First-principles data

- Cu₄In₂ScTi in #123, (101) slab, Cu-terminated, with Cu and 2 In beneath: r²SCAN vacuum work function 3.9 eV
- FeGe₂LaRh in #119, (001) slab, La-terminated, with Ge beneath: r²SCAN vacuum work function 2.3 eV